Within LDA, La4Pt4MgCd (space group C2/m) (remark: doubtful: it includes the strain energy of another functional's geometry) is found to have an energy of mixing ΔE_mix (reference states: La₂Pt₂Mg and La₂Pt₂Cd, both in space group Immm) of -4.591 meV atom⁻¹.